Simulation summary

1. Li₂Zn₂GeTe₅ (C2): r2SCAN meta-GGA theoretical density 4.79 g cm⁻³, energy relative to competing phases 16 meV per atom, cohesive energy 2.72 eV/atom
2. Sr₂Mg (I4/mmm): GGA-PBE theoretical density 2.58 g cm⁻³, energy relative to competing phases 18 meV per atom, cohesive energy 1.61 eV/atom, Fermi-level density of states 1.01 per eV per atom
3. Mo₂TcAl₂Si₄ (I4/mmm): GGA-PBEsol theoretical density 6.21 g cm⁻³, Fermi-level density of states 0.47 per eV per atom
4. Mg₂RhAs (F4̄3m): GGA-PBEsol theoretical density 5.90 g cm⁻³, Fermi-level density of states 0.26 per eV per atom
5. Zr2NS2Cl (P-3m1): r2SCAN+rVV10 theoretical density 4.06 g cm⁻³, energy relative to competing phases 5 meV per atom, cohesive energy 6.02 eV/atom
6. Hf₆OsTe₂ (P6̄2m): r2SCAN meta-GGA theoretical density 13.34 g cm⁻³, energy relative to competing phases 64 meV per atom, cohesive energy 6.14 eV/atom, Fermi-level density of states 0.50 per eV per atom
7. K2PdI4 (P4/mmm): r2SCAN meta-GGA theoretical density 3.85 g cm⁻³, energy relative to competing phases 20 meV per atom, cohesive energy 2.63 eV/atom
8. Cs₂NbOCl₅ (I4mm): r2SCAN+rVV10 theoretical density 3.53 g cm⁻³, energy relative to competing phases -17 meV per atom, cohesive energy 4.18 eV/atom
9. KSmTe₂ (R3̄m): r2SCAN+rVV10 theoretical density 5.10 g cm⁻³, energy relative to competing phases -148 meV per atom
10. TlLaSe₄ (P4/nbm): r2SCAN meta-GGA theoretical density 6.28 g cm⁻³, cohesive energy 3.81 eV/atom
11. Na₅Sr₄Nb₇O₂₄ (R3): r2SCAN meta-GGA theoretical density 4.88 g cm⁻³, energy relative to competing phases 17 meV per atom, cohesive energy 6.06 eV/atom
12. Tl₂TeO₆ (P321): r2SCAN+rVV10 theoretical density 8.78 g cm⁻³, energy relative to competing phases -42 meV per atom, cohesive energy 3.72 eV/atom
13. Li₅Sr₄Ta₇O₂₄ (R3): r2SCAN meta-GGA theoretical density 6.98 g cm⁻³, energy relative to competing phases 58 meV per atom, cohesive energy 6.53 eV/atom
14. RuPdAl₂ (Fm3̄m): r2SCAN meta-GGA theoretical density 8.02 g cm⁻³, energy relative to competing phases 56 meV per atom, cohesive energy 5.24 eV/atom, Fermi-level density of states 0.36 per eV per atom
15. LiPF₆ (lithium hexafluorophosphate) (R3̄): r2SCAN+rVV10 theoretical density 3.09 g cm⁻³, energy relative to competing phases -80 meV per atom, cohesive energy 4.31 eV/atom [experimental value: density = 2.84 g/cm³]
16. CsInO2 (R-3m): r2SCAN+rVV10 theoretical density 6.94 g cm⁻³, energy relative to competing phases 23 meV per atom, cohesive energy 4.00 eV/atom
17. Rh₃Sn₂ (P6̄m2): r2SCAN meta-GGA theoretical density 10.15 g cm⁻³, cohesive energy 4.85 eV/atom, Fermi-level density of states 0.835 per eV per atom
18. Ba2LuTaO6 (Fm-3m): r2SCAN meta-GGA theoretical density 8.19 g cm⁻³, energy relative to competing phases -100 meV per atom, cohesive energy 6.83 eV/atom
19. RbSb₃O₄Cl₂ (Amm2): r2SCAN meta-GGA theoretical density 4.93 g cm⁻³, energy relative to competing phases 59 meV per atom, cohesive energy 3.69 eV/atom
20. Ba₂N (dibarium nitride) (P3̄1m): r2SCAN meta-GGA theoretical density 5.25 g cm⁻³, energy relative to competing phases 190 meV per atom, cohesive energy 3.35 eV/atom, Fermi-level density of states 0.06 per eV per atom
21. BaLaAl₂O₆ (P4/mmm): r2SCAN meta-GGA theoretical density 6.20 g cm⁻³, energy relative to competing phases 100 meV per atom, cohesive energy 6.21 eV/atom, Fermi-level density of states 0.50 per eV per atom
22. LiTlO₂ (I4₁/amd): r2SCAN meta-GGA theoretical density 8.46 g cm⁻³, energy relative to competing phases 33 meV per atom, cohesive energy 3.57 eV/atom
23. MgSb (P63/mmc): r2SCAN meta-GGA theoretical density 4.67 g cm⁻³, energy relative to competing phases 207 meV per atom, cohesive energy 2.35 eV/atom, Fermi-level density of states 0.62 per eV per atom
24. Ti4O7 (C2/m): r2SCAN+rVV10 theoretical density 4.23 g cm⁻³, energy relative to competing phases 12 meV per atom, cohesive energy 6.91 eV/atom, Fermi-level density of states 0.21 per eV per atom [experimental value: Ti4O7 (room-temperature triclinic, P-1): density = 4.32 g/cm³ (298 K, X-ray density); Ti4O7 (triclinic, P-1): cohesive energy = 6.5843 eV per atom (0 K)]
25. BaGa2Te4 (Cccm): r2SCAN+rVV10 theoretical density 5.35 g cm⁻³, energy relative to competing phases -47 meV per atom, cohesive energy 3.55 eV/atom
26. KIO₃ (potassium iodate) (R3c): r2SCAN meta-GGA theoretical density 4.00 g cm⁻³, energy relative to competing phases -93 meV per atom, cohesive energy 3.12 eV/atom [experimental value: KIO3 (P1): density = 3.9 g/cm³ (293 to 298 K)]
27. Ca₂GaSiC₆ (P6̄m2): r2SCAN meta-GGA theoretical density 3.02 g cm⁻³, cohesive energy 5.97 eV/atom, Fermi-level density of states 0.19 per eV per atom
28. K4SrHg4C24 (P6/mmm): GGA-PBEsol theoretical density 4.16 g cm⁻³, Fermi-level density of states 0.22 per eV per atom
29. Na₅SiP₃ (C2/m): r2SCAN meta-GGA theoretical density 1.92 g cm⁻³, energy relative to competing phases 65 meV per atom, cohesive energy 2.73 eV/atom
30. Na₂In (Cmcm): r2SCAN+rVV10 theoretical density 3.33 g cm⁻³, cohesive energy 1.80 eV/atom, Fermi-level density of states 0.289 per eV per atom
31. LiPd₇ (Fm3̄m): r2SCAN meta-GGA theoretical density 10.70 g cm⁻³, energy relative to competing phases -18 meV per atom, cohesive energy 3.95 eV/atom, Fermi-level density of states 1.12 per eV per atom
32. ordered Hg₀.₅Zn₀.₅Se (I4̄2d): r2SCAN+rVV10 theoretical density 6.92 g cm⁻³, energy relative to competing phases 17 meV per atom, cohesive energy 2.48 eV/atom